Computed values

Pt(MeCp)Me3 adsorbed on 4H-SiC(0001), with one OH on each top Si atom, non-dissociative adsorption, θ = 1.02 nm⁻²
functional: HSE06-D3//r²SCAN+rVV10
remark: not checked against measurements; an idealized termination
adsorption energy (negative if bound): -0.68 eV

HBr* on rutile TiO$_{2}$(110) fluorinated with 5.2 on-top and 5.2 bridging F per nm², non-dissociative adsorption, θ = 0.87 nm⁻²
functional: ωB97M-V//r²SCAN+rVV10
remark: not checked against measurements; depends on the slab's thickness; the surface is metastable, as it has a lower form
adsorption energy (negative if bound): -0.21 eV

MeCHO adsorbed on amorphous SiO2 with 2.1 OSiMe3 and 2.1 OH per nm², non-dissociative adsorption, θ = 0.69 nm⁻²
functional: r²SCAN+rVV10
remark: not checked against measurements; distant slab atoms move, so it may depend on the cell's size; one small patch, and a learned potential made the glass; the surface is metastable, as it has a lower form; at best metastable, as a reacted form is lower in r2SCAN+rVV10
adsorption energy (negative if bound): -0.62 eV

BF$_{3}$ adsorbed on freestanding monolayer h-BN, non-dissociative adsorption, θ = 0.74 nm⁻²
functional: RPBE-D3//r²SCAN+rVV10
remark: not checked against measurements
adsorption energy (negative if bound): -0.16 eV